DFT results

monoclinic titanium vanadium nitride TiVN [P2_1/c, monoclinic]
functional: r2SCAN
V quadrupolar coupling constant C_Q (absolute value): 3.42 MHz
highest V NQR frequency: 0.719 MHz
N-site V_zz: -0.42 ×10²¹ V/m²
(V_xx − V_yy)/V_zz at the N site: 0.76
N quadrupolar coupling constant C_Q (absolute value): 0.209 MHz
highest N NQR frequency: 0.196 MHz

KCdRuCl6 [P312]
functional: r2SCAN+rVV10
K 3p orbital occupancy per atom: 6.0
occupied K 3p band center relative to the valence band maximum: -12.80 eV
Cd 4d orbital occupancy per atom: 10
occupied Cd 4d band center relative to the valence band maximum: -7.97 eV
Ru 4d orbital occupancy per atom: 6.5
occupied Ru 4d band center relative to the valence band maximum: -2.31 eV

orthorhombic magnesium iridium antimonide MgIrSb [Pnma, orthorhombic]
functional: r2SCAN
ρ × λ (worst axis): 19.7 ×10⁻¹⁶ Ω m²

orthorhombic SrNiPtAl5 intermetallic [Imm2, orthorhombic]
functional: r2SCAN
11 component of the elastic stiffness tensor in Voigt notation: 158 GPa
12 component of the elastic stiffness tensor in Voigt notation: 61.3 GPa
13 component of the elastic stiffness tensor in Voigt notation: 36.2 GPa
22 component of the elastic stiffness tensor in Voigt notation: 176 GPa
23 component of the elastic stiffness tensor in Voigt notation: 58.3 GPa
33 component of the elastic stiffness tensor in Voigt notation: 137 GPa

monoclinic Ba2Cu(PO4)2 [C2/m, monoclinic]
functional: r2SCAN
conduction-band effective mass along b: 7.2 m0
electron effective mass at 3° from the a axis: 24 m0

GeSi [Pmma]
functional: r2SCAN
average volume per atom: 21 Å3/atom

tetragonal strontium thorium niobium oxide SrThNb2O8 [I-4, tetragonal]
functional: r2SCAN
E(VB) − E(VB−1): 0.00 eV

triclinic Rb4Nb2Si8O23 [P-1, triclinic]
functional: r2SCAN with spin–orbit coupling
r²SCAN energy gap with spin-orbit interaction: 4.49 eV

Ca2PtGa3 [Cm]
functional: r2SCAN
average QTAIM charge of Ca: 1.38 e
average QTAIM charge of Pt: -1.61 e
average QTAIM charge of Ga: -0.38 e

rhombohedral barium nickel technetium oxide Ba4NiTc2O12 [R-3m, rhombohedral]
functional: r2SCAN+U
in-plane electron effective mass m*_ab: 2.0 m0
electron mass parallel to the c-axis: 8.0 m0

YVO2(SeO3)2 [Aem2]
functional: r2SCAN shifted to the HSE06 gap
calculated absorption onset relative to the band gap: 0.49 eV
direct-transition absorption onset at α = 10 × 10⁴ cm⁻¹: 3.18 eV
coefficient of direct absorption for 589 nm light: 0.00 per μm
ideal PCE at 0.5 μm absorber thickness (direct transitions only): 4.2 %

orthorhombic Sr2ZnAsP [Cmc2_1, orthorhombic]
functional: r2SCAN+rVV10
As quadrupolar coupling constant C_Q (absolute value): 83.6 MHz
highest As NQR frequency: 44.6 MHz
P-site V_zz: 5.80 ×10²¹ V/m²
(V_xx − V_yy)/V_zz at the P site: 0.90